First-principles data

Within DFT-PBEsol, a nanosheet of GeSnSe₄ is found to have an electron affinity (EA) of 5.52 eV.

Within PBE0@PBE, a nanosheet of BiSbSe₃ (+0.75% in-plane biaxial strain) (remark: doubtful) is found to have an electron affinity (EA) of 4.66 eV.

Within DFT-PBE, a sheet of PbBi2Te4 is found to have an electron affinity (EA) of 4.44 eV.

A nanosheet of WMoS₄ (ε = +3.2% along the shortest lattice translation, zero transverse strain) was studied in revPBE, where its electron affinity (EA) equals 4.36 eV.

A nanosheet of MoSTe was studied in hybrid DFT (HSE06) (remark: doubtful), where its electron affinity (EA) equals 3.26 eV.

A nanosheet of SnGeBi₄Se₈ (+0.5% in-plane biaxial strain) was studied in DFT (r2SCAN) (remark: doubtful), where its electron affinity (EA) equals 5.81 eV.

Within DFT-PBE, a nanosheet of ZrAsBr (+1% in-plane biaxial strain) (remark: doubtful) is found to have an electron affinity (EA) of 4.43 eV.

Within DFT-PBE, a nanosheet of VReSe₂S₂ (remark: doubtful) is found to have an electron affinity (EA) of 4.28 eV.

A nanosheet of WMoO₆ (uniaxial strain of +2% in the sheet plane, transverse to the shortest primitive vector) was studied in DFT-PBEsol (remark: doubtful), where its electron affinity (EA) equals 7.28 eV.

Within DFT-PBE, a nanosheet of PbSnCl₄ (uniaxial ε = +4% along the shortest lattice translation) is found to have an electron affinity (EA) of 4.40 eV.

Within DFT-PBE, a nanosheet of BN is found to have an electron affinity (EA) of 1.13 eV.

Within HSE06@PBE, a sheet of MoSSe (remark: doubtful) is found to have an electron affinity (EA) of 3.27 eV.

A nanosheet of Mo₂S₃Se was studied in DFT-PBEsol (remark: doubtful), where its electron affinity (EA) equals 3.84 eV.

A nanosheet of InGaS₂ was studied in LAK (remark: doubtful), where its electron affinity (EA) equals 3.66 eV.

A sheet of MoSe2 (-2% biaxial strain in its plane) was studied in HSE06@PBE, where its electron affinity (EA) equals 3.35 eV.

A sheet of Al2SeS was studied in DFT-PBEsol (remark: doubtful), where its electron affinity (EA) equals 3.63 eV.